Computed values

* baddeleyite-type hafnium dioxide, Ba on the Hf site paired with Nb on the Hf site, -2 charge state, S = 1/2, symmetry close to C1: r2SCAN on HSE06 geometries total net spin on barium atoms 0.00 electrons, total net spin on hafnium atoms 0.06 electrons, total net spin on niobium atoms 0.73 electrons, total net spin on oxygen atoms 0.21 electrons